Computed values

interstitial H near the Si(001)/Al2O3 interface, 1.0 Å into the amorphous Al2O3 from interface 2, the lower (001) face of Si against Al2O3, bonded to 1 O at charge +1, bonded to 1 Si at charge -1, Fermi level at the VBM of Si, against H2 molecules; r2SCAN (remark: one site in one model; not checked against measurements); formation energy (charge +1): -0.28 eV
reaction Cu(hfac)(cod)* → Cu(cyclo[CH2CH2CHCHCH2CHCHCH])(hfac)* + H* on Al-terminated θ-CuAl2(001) precovered with 15.9 Al per nm², 1.83 nm² cell, cod: 1,5-cyclooctadiene, hfac: hexafluoroacetylacetonate; RPBE//rev-vdW-DF2; energy of the transition state relative to the gas-phase reactant: 0.96 eV; energy of the transition state less that on the clean surface, both relative to the gas: 0.68 eV
reaction of adsorbed CH with adsorbed O to form adsorbed OH and adsorbed C on Ir(100); rev-vdW-DF2; C-H distance in the transition state (breaking bond): 1.31 Å; H-O distance in the transition state (forming bond): 1.27 Å; magnitude of the transition state's imaginary frequency (rigid slab): 1364 cm-1; net Bader charge on the adsorbate in the transition state: -0.86 e; zero-point correction to the forward barrier: -0.10 eV
amorphous In-Ga mixed oxide with a molar In-to-Ga ratio of 1:5, Ga atom (bonded to 4 O; to 5 O without the defect; 3.67 Å from the defect) at an O vacancy (charge 0; the missing O was bonded to 3 Ga; nearest metals Ga at 1.5 Å, Ga at 1.8 Å, Ga at 2.4 Å, Ga at 2.9 Å and In at 3.6 Å); HSE06 on r²SCAN geometries (remark: such values missed their lab check; a learned potential made the glass); quadrupole coupling C_Q of ⁷¹Ga: 29.8 MHz
heavily doped InGaZnO4 (R3m) in which 1.4×10²¹ tellurium atoms per cm³ replace 11.1% of the indium atoms, crystal with Ga and Zn in separate layers, periodic array of neutral dopants, at the undoped r2SCAN lattice, site symmetry m, no spin-orbit coupling; LAK on r²SCAN geometries (remark: the same calculation in HSE06 missed its lab check; another form is close in energy, and other methods may prefer it); computed change in the band gap on doping (between the host-like band edges): 0.300 eV
amorphous Ga-Zn mixed oxide with a molar Ga-to-Zn ratio of 5:1, Zn atom (neighbours O at 1.96, 1.96, 2.07 and 2.08 Å; nearest metal Ga at 2.92 Å; 3.93 Å from the defect) at an O vacancy (charge +2; the missing O was bonded to 3 Ga; nearest metals Ga at 1.5 Å, Ga at 2.0 Å, Ga at 2.8 Å, Ga at 3.0 Å and Ga at 3.4 Å); r2SCAN (remark: not checked against measurements; a learned potential made the glass; without the cell's charged background, about 0.2 eV higher per unit of positive charge; with the core hole its sign may differ); initial-state Zn 1s binding-energy shift (relative to its element's mean in the defect-free film): -0.29 eV; initial-state Zn 1s binding-energy shift (relative to the same atom without the defect): -0.44 eV
TiN(111) with a full layer of O on the sites of the next N layer and H on one O in three, band of the O-H stretch of OH bonded to three Ti (4 modes per cell), 0.9 nm² cell; PBEsol (remark: not checked against measurements; an idealized termination); infrared intensity (per cell, field normal to the surface): 170 km/mol
nitrogen vacancy near the Al2SiO5/GaN(0001) interface, 1.5 Å into the GaN from interface 1, the Ga face, (0001), of GaN against Al2SiO5; TASK (remark: one site in one model; a metastable level in HSE06; the defect moves or rebonds away from this site; the same calculation in HSE06 missed its lab check); transition level above valence band of GaN (+1/0): 2.87 eV